Computed values

r²SCAN run on hexagonal SiAs [P6₃/mmc] finished: density ρ = 3.57 g/cc, formation energy ΔEcp relative to the most competing phases = 17 meV atom⁻¹, cohesive energy per atom = 3.87 eV/atom [experiment: SiAs (C2/m): density = 3.76 g/cm³]
r²SCAN run on tetragonal Mg₃Pt₄Ag₂Ga₂Bi [I4/mmm] finished: formation energy per atom = -0.54 eV/atom